Simulation summary

The (110) surface of CaNbRh2 (space group P4/mmm) (4.4 Å film) was studied in rev-vdW-DF2, where its DOS near E<sub>F</sub> (about ±0.2 eV) equals 0.861 states/eV per atom.
Within r2SCAN meta-GGA, the (010) facet of orthorhombic GdRu<sub>2</sub>B<sub>2</sub> (space group Fddd) (6.7 Å film) is found to have a DOS near E<sub>F</sub> (about ±0.2 eV) of 0.603 states/eV per atom, a spin polarization near E<sub>F</sub> of -1.69 % and a maximum site-projected spin moment of 6.825 μ_B.
The (11-20) surface of TiRhZn (space group P-3m1) (6.5 Å film) was studied in HSE06 hybrid DFT, where its DOS near E<sub>F</sub> (about ±0.2 eV) equals 0.507 states/eV per atom.
Within HISS, a (110) thin film of Au<sub>8</sub>Sb (about 13 Å thick, with Ag for the outermost Au) is found to have a DOS near E<sub>F</sub> (about ±0.2 eV) of 0.261 states/eV per atom.
The (110) surface of MnNi2Zn (space group Fm-3m) (6.0 Å film) was studied in HSE06 hybrid DFT, where its DOS near E<sub>F</sub> (about ±0.2 eV) equals 0.255 states/eV per atom and its maximum site-projected spin moment equals 4.249 μ_B.
Within DFT (PBEsol), the (100) facet of tetragonal W<sub>2</sub>RuNi (space group I4/mmm) (7.6 Å film) is found to have a DOS near E<sub>F</sub> (about ±0.2 eV) of 0.823 states/eV per atom.
Within DFT (PBEsol), tetragonal Fe<sub>2</sub>Co<sub>5</sub>Ni<sub>2</sub>Si (space group P4/mmm) is found to have a DOS near E<sub>F</sub> (about ±0.2 eV) of 1.092 states/eV per atom, a spin polarization near E<sub>F</sub> of -55.18 % and a maximum site-projected spin moment of 2.448 μ_B.
Within DFT (PBEsol), the (001) facet of orthorhombic CaGaAl<sub>2</sub> (space group Pnma) (11.3 Å film) (remark: doubtful) is found to have a DOS near E<sub>F</sub> (about ±0.2 eV) of 0.443 states/eV per atom.
Within DFT-LDA, the (001) facet of orthorhombic UPt (space group Cmcm) (9.9 Å film) is found to have a DOS near E<sub>F</sub> (about ±0.2 eV) of 2.525 states/eV per atom, a spin polarization near E<sub>F</sub> of 41.49 % and a maximum site-projected spin moment of 1.509 μ_B.
The (100) surface of YZn2Ga2 (space group I4/mmm) (8.1 Å film) was studied in r2SCAN meta-GGA, where its DOS near E<sub>F</sub> (about ±0.2 eV) equals 0.365 states/eV per atom.
Within vdW-DF2, the (010) facet of orthorhombic YPtAl (space group Pnma) (6.6 Å film) is found to have a DOS near E<sub>F</sub> (about ±0.2 eV) of 0.869 states/eV per atom.
The (001) facet of tetragonal SrPd<sub>4</sub>Bi<sub>2</sub> (space group P4<sub>2</sub>/mnm) (10.9 Å film) was studied in r2SCAN meta-GGA, where its DOS near E<sub>F</sub> (about ±0.2 eV) equals 0.618 states/eV per atom.